bare Ir(111), surface Ir atom (bonded to 9 Ir, and to C of the adsorbate; 0.1 Å above the adsorbate-free surface's top heavy atom) beside intact adsorbed pyridine, coverage 0.98 per nm² | RPBE ΔSCF on r2SCAN+rVV10 geometries (remark: its lab check passed, but had no case like this) | core-level Ir 4f7/2 binding energy (from the Fermi level, calibrated to one measured line) 60.43 eV | core-level Ir 4f7/2 binding-energy shift (relative to the substrate's own line) -0.38 eV